Computed values

Within r²SCAN+rVV10 shifted to the HSE06 gap, tetragonal Br2 Cs2 Np1 Se2 [I4/mmm] is found to have a computed absorption edge offset above Eg of 0.02 eV, an E_onset (direct absorption, α = 10/μm) of 2.85 eV, an optical absorption coefficient for vertical transitions at a wavelength of 589 nm of 2.8 per μm and an ideal solar cell efficiency η (thickness L = 0.5 μm, direct absorption) of 31.3 %.
Within r²SCAN shifted to the HSE06 gap, orthorhombic Cs2 P4 Si1 Zn3 [C222] is found to have a computed absorption edge offset above Eg of 1.03 eV, an E_onset (direct absorption, α = 10/μm) of 3.10 eV, an optical absorption coefficient for vertical transitions at a wavelength of 589 nm of 0.63 per μm and an ideal solar cell efficiency η (thickness L = 0.5 μm, direct absorption) of 12.7 %.